formula & space group & system & method & substitution energy E_sub [eV] \\
\hline
TiCr2Mn & F-43m & Sn substituting for Cr (next to 4 Cr and 4 Ti), 1 in 16 & r²SCAN & 0.6 \\